Simulation summary

r2SCAN run on tetragonal Eu2TeF2 (space group I4/mmm) finished: energy offset ΔE to the next same-spin valence band = 0.00 eV, energy separation between the spin-up and spin-down valence-band maxima = 1.79 eV
r2SCAN run on tetragonal Ra2CuSi2O7 (space group P-421m) finished: energy offset ΔE to the next same-spin valence band = 0.04 eV